Al2Ag2Se3S (110) (C2, no. 5) by r2SCAN => specific surface energy 0.42 J m-2
K3OCl (001) (Pnma, no. 62) by r2SCAN+rVV10 (remark: perhaps lowered by a distortion) => specific surface energy 0.35 J m-2